HSE06+D3 predicts that SiC (space group R3m) has a formation energy of -0.35 eV atom⁻¹. In the lab, SiC (β, F-43m) shows a formation enthalpy of -65 kJ/mol (298.15 K).

DFT-r2SCAN predicts that Ca<sub>2</sub>IrO<sub>4</sub> (space group P-62m, #189) has a formation energy of -2.24 eV atom⁻¹.

DFT-r2SCAN gives WPt3 (space group C2/m) a formation energy of -0.31 eV atom⁻¹.

r²SCAN+rVV10 predicts that La2Os3B5 (space group C2) has a formation energy of -0.29 eV atom⁻¹.

DFT-r2SCAN predicts that LiTaSiO<sub>5</sub> (space group P2<sub>1</sub>/c, #14) has a formation energy of -2.99 eV atom⁻¹.

DFT-r2SCAN predicts that La<sub>16</sub>Rh<sub>15</sub>In<sub>8</sub>C (space group Imm2, #44) has a formation energy of -0.73 eV atom⁻¹.

r²SCAN+rVV10 predicts that ordered In<sub>2</sub>Se<sub>2.5</sub>S<sub>0.5</sub> (space group C2/m, #12) has a formation energy of -0.62 eV atom⁻¹.

r²SCAN+rVV10 predicts that Sr<sub>2</sub>SnSe<sub>3</sub> (space group C2/m, #12) has a formation energy of -1.70 eV atom⁻¹.

DFT-PBEsol predicts that Rb<sub>3</sub>YTeO<sub>6</sub> (space group R-3c, #167) has a formation energy of -1.94 eV atom⁻¹.

DFT-r2SCAN gives TlBa<sub>2</sub>ReO<sub>6</sub> (space group I4/m, #87) a formation energy of -2.24 eV atom⁻¹.

DFT-r2SCAN gives Ag<sub>2</sub>Ir<sub>3</sub>O<sub>9</sub> (space group I23, #197) a formation energy of -0.58 eV atom⁻¹.

DFT-r2SCAN predicts that Rb<sub>3</sub>Nb<sub>8</sub>O<sub>12</sub> (space group P4mm, #99) has a formation energy of -2.34 eV atom⁻¹.

DFT-r2SCAN gives Ti<sub>4</sub>Au<sub>4</sub>C<sub>3</sub> (space group P-6m2, #187) a formation energy of -0.66 eV atom⁻¹.

r²SCAN+rVV10 predicts that Na<sub>2</sub>Si<sub>7</sub>As<sub>6</sub> (space group C2/m, #12) has a formation energy of -0.23 eV atom⁻¹.

DFT-r2SCAN predicts that magnesium sulphide (MgS) (space group Pnma, #62) has a formation energy of -1.62 eV atom⁻¹. Measurements on MgS (Fm-3m) find a formation enthalpy of -1.83 eV/atom (298 K).

DFT-r2SCAN predicts that Co<sub>8</sub>Ge (space group Pmmn, #59) has a formation energy of 0.03 eV atom⁻¹.

DFT-r2SCAN gives Mo<sub>3</sub>B (space group Cmcm, #63) a formation energy of -0.18 eV atom⁻¹.

DFT-r2SCAN predicts that AlB2-type MnB2 (space group P6/mmm) has a formation energy of -0.34 eV atom⁻¹. When it is measured, the formation enthalpy is -94.14 kJ/mol (298 K).

DFT-r2SCAN gives Pb<sub>6</sub>Zr<sub>15</sub>N<sub>10</sub> (space group P-3m1, #164) a formation energy of -1.32 eV atom⁻¹.

DFT-r2SCAN predicts that Lu<sub>4</sub>Te<sub>5</sub> (space group I4/m, #87) has a formation energy of -1.45 eV atom⁻¹.

DFT-r2SCAN predicts that SnTe2 (space group P-3m1) has a formation energy of -0.16 eV atom⁻¹.

DFT-r2SCAN predicts that Mg<sub>4</sub>Co<sub>7</sub>P<sub>6</sub> (space group Im-3m, #229) has a formation energy of -0.54 eV atom⁻¹.

DFT-r2SCAN gives Y<sub>3</sub>OsO<sub>7</sub> (space group Cmcm, #63) a formation energy of -3.07 eV atom⁻¹.

r²SCAN+U gives CuTcO4 (space group I41/a) a formation energy of -1.33 eV atom⁻¹.

r²SCAN+rVV10 predicts that AlAs (space group P42/mnm) has a formation energy of -0.53 eV atom⁻¹. As measured, AlAs (F-43m) has a formation enthalpy of -27.8 kcal/mol, or -0.603 eV/atom (298 K).

DFT-r2SCAN gives LiGaGe<sub>3</sub>P<sub>4</sub> (space group P2<sub>1</sub>/m, #11) a formation energy of -0.22 eV atom⁻¹.

r²SCAN+rVV10 gives BaCd<sub>2</sub>Te<sub>3</sub> (space group Pmn2<sub>1</sub>, #31) a formation energy of -0.96 eV atom⁻¹.

r²SCAN+rVV10 gives Cd2SnSiAs4 (space group I-4) a formation energy of -0.18 eV atom⁻¹.

DFT-r2SCAN predicts that Ni<sub>2</sub>Al<sub>3</sub>Si (space group I4/mmm, #139) has a formation energy of -0.35 eV atom⁻¹.

DFT-r2SCAN predicts that TmCuZn<sub>2</sub>O<sub>4</sub> (space group P-3m1, #164) has a formation energy of -2.14 eV atom⁻¹.

DFT-r2SCAN predicts that CaLa<sub>8</sub>Pd<sub>6</sub> (space group R-3, #148) has a formation energy of -0.67 eV atom⁻¹.

DFT-r2SCAN gives Co7Ge2 (space group C2/m) a formation energy of 0.05 eV atom⁻¹.